DFT results

B diffusion along the (10-11)[1-210] symmetric tilt grain boundary in hcp Ru by RPBE (remark: the same calculation in r2SCAN missed its lab check) -> energy of substitutional B relative to the lowest-energy B configuration there 0.45 eV, energy difference between interstitial B and the most stable state of B there 0.00 eV